PBEsol predicts that monoclinic LaY2BiTa2O12 (P2/c, No. 13) has a magnetic moment of 0.00 Bohr magnetons per atom.
r2SCAN+rVV10 gives B(10-11) covered by Al(111), coincidence cell 2 a smallest cross-interface atomic separation of 2.13 angstrom.